First-principles data

Task: estimate the r2SCAN result for SrTiOsO6 (C2).
Answer: splitting between spin-up and spin-down bands averaged over the top 1 eV of filled states 0.026 eV and mean spin splitting ⟨ΔEs⟩ of the empty bands (lowest 1 eV) 0.025 eV